r²SCAN predicts that the defect complex of Ge_Si with off-centre O_Ni in nickel monosilicide in #62 (MnP-type, 96-site supercell, pair separation 4.56 Å, lattice-site separation 3.48 Å, no common host neighbors, O coordinated by 3 Si) has a closest O-Si contact of 1.74 Å and a displacement of O from the ideal lattice site of 1.14 Å.